DFT results

When the reaction BuCCH → C6H9* + H* (by C-H scission, opening one of the surface's Si-O bonds; BuCCH = 1-hexyne) on methylated a-SiO2 slab modeling SiOCH, bearing 2.8 Si-CH3 groups and 1.4 OH groups per nm² (A = 1.45 nm² per cell) is calculated with HSE06-D3(BJ)//r2SCAN+rVV10 (remark: r2SCAN+rVV10 missed its lab check on barriers; one patch of a glass that a learned potential made; the slab may have a lower form), the activation barrier from the adsorbed state is 2.58 eV and the ΔE‡ relative to the separated reactants is 1.71 eV.
We ran RPBE//r2SCAN+rVV10 on the etch step (*Si)SiF3 + F2(g) → *SiF + SiF4(g) (F2 breaking the last Si-Si back bond; once the site has reacted with 2 F2) on Si(111) whose top-layer Si atoms each carry one F (surface area of 1.15 nm² per cell) (remark: r2SCAN+rVV10 missed its lab check on barriers; a higher saddle may lie on the way; a lower path may exist; an adsorbed atom starts beneath the surface; other bonds change too; the etchant has already bound at the start; the saddle may be that of another motion) and found that its forward barrier measured from an intermediate is 1.27 eV and its saddle-point energy relative to the separated reactants is 0.54 eV.
When the reaction N-WCl4* + NH3 → N-WCl3(NH2)* + HCl (co-reactant's ligand exchange; following N-H* + WCl5 → N-WCl4* + HCl; the grafted W is bonded to one N of the surface; one surface proton has also moved) on β-Si3N4(0001) substrate with reactive-site densities of 6.0 NH2/nm² and 6.0 NH/nm² (A = 1.50 nm² per surface cell) is calculated with rev-vdW-DF2//r2SCAN+rVV10 (remark: r2SCAN+rVV10 missed its lab check on barriers), the activation energy from the adsorbed state is 1.09 eV, the ΔETS with reactants at infinite separation as reference is 0.21 eV, the reverse barrier from an intermediate is 0.59 eV and the overall kinetic barrier for reaction and desorption (largest cumulative climb between any state and a later one) is 1.57 eV.
When the reaction SiH2CH3* → SiH(CH3)* + H* (decomposition of an adsorbed fragment; the group's H moves to a surface Ge atom that is three or more bonds from its site, and its Si atom bonds to a surface Ge atom that is two bonds from its site) at the two atoms of one dimer (Ge-SiH2CH3 and Ge-H) on otherwise clean Si(001)-2×1, with its top layer of Ge (2.36 nm² cell) is calculated with r2SCAN+rVV10 (remark: this method missed its lab check on barriers; a state with two lone dangling bonds may have a lower, spin-polarized form; the saddle may be that of another motion), the reaction barrier is 1.46 eV and the energy barrier of the reverse step is 1.40 eV.
When the reaction O-H* + Ta(NMe2)5 → O-Ta(NMe2)4* + HNMe2 (first ligand exchange) on hydroxylated α-Al2O3(0001), with 15.3 bridging OH per nm² (1.37 nm² cell) is calculated with r2SCAN+rVV10 (remark: this method missed its lab check on barriers), the activation energy from the adsorbed state is 1.28 eV, the ΔETS with reactants at infinite separation as reference is 0.38 eV and the activation energy of the reverse reaction starting from the adsorbed products is 0.09 eV.